Formula, Space group, Method, Remark, Result
Li2LaTbO2Se2, P4mm, r2SCAN shifted to the HSE06 gap, 4f levels left out, direct absorption edge (α = 1 μm⁻¹) 4.03 eV; calculated energy difference ΔE (absorption onset minus band gap) 0.54 eV; direct absorption edge (α = 10 μm⁻¹) 4.44 eV; α at 589 nm (direct transitions only) 0.00 per μm; ideal solar cell efficiency for a 0.5 μm thick absorber with direct absorption only 0.5 %
Sr8Mg3FeMo4O24, C2/m, r2SCAN+U, -, electron effective mass for density of states calculations 2.0 mₑ; electron effective density of states (Nc) at 300 K 7.2e+19 cm^-3; separation between the lowest conduction band and the next one of the same spin 0.04 eV; hole density-of-states effective mass 13 mₑ; effective density of states in the valence band at 300 K 1.1e+21 cm^-3; separation of the two highest valence bands in the VBM spin channel 1.29 eV
FrP3O8, P-3, r²SCAN, -, elastic tensor component C15 3.0 GPa
Ca2MgSn, P4/mmm, r²SCAN, -, density of states at the Fermi level 0.30 per eV per atom